Ba8ScRh7F40 in P-1 by r2SCAN → formation energy -3.01 eV per atom
Pt3Ge4 in R-3m by r2SCAN → average volume per atom 17.6 Å^3/atom
BaNi2Cu3 in P6/mmm by r2SCAN → average volume per atom 15.6 Å^3/atom
Ba2PtCu in R3m by r²SCAN+rVV10 → formation energy -0.45 eV per atom
CePdSn in P-62m by r2SCAN (remark: the magnetic order is undecided) → magnetic moment 0.00 μB/atom
Sr8As5I in I-4 by r2SCAN → r2SCAN electronic dielectric constant 7.49
InAlSe2 in I4/mcm by r2SCAN → crystal density 4.77 g/cc, energy above the lowest-energy combination of other phases 50 meV atom⁻¹, crystal binding energy relative to isolated atoms 3.56 eV per atom
Ti3AuN in Pm-3m by r2SCAN → largest site-resolved magnetic moment 0.25 μ_B, net magnetization 0.20 T, spin polarization ratio at the Fermi energy (absolute value) 64 %, ferromagnetic stabilization energy relative to the lowest competing magnetic order 8 meV per magnetic atom
RaSrAuSi3 in Fmmm by r2SCAN → shear modulus of elasticity 44 GPa, Young's modulus E 106 GPa
Ba2HfO4 in I4/mmm, no spin by r²SCAN+rVV10 → crystal density 7.42 g/cc, crystal binding energy relative to isolated atoms 6.71 eV per atom
Hg6Tl in R-3 by r²SCAN+rVV10 → formation energy -0.03 eV per atom
Cu4BiP10(10-11) surface in R3m by r2SCAN → E_surf 0.56 J/m^2